DFT (r2SCAN) run on Al4Se4TeS (space group Pmm2), -3% biaxial strain in the (100) plane (remark: doubtful) finished: electron effective mass = 0.36 mₑ
HSE06+D3(BJ) run on rhombohedral Hf2VS6 (space group No. 148), +1.5% biaxial strain in the (0001) plane finished: largest on-site spin moment = 1.108 Bohr magnetons
MACE-MPA-0 (machine-learned potential) run on monoclinic Mo5Re (space group No. 12) finished: lowest ω_opt(Γ) (< 0 if imaginary) = 96.73 cm⁻¹
DFT-LDA run on trigonal Co3Pd2Fe3 (space group No. 156) (remark: doubtful) finished: calculated electronic band gap = 0.0 eV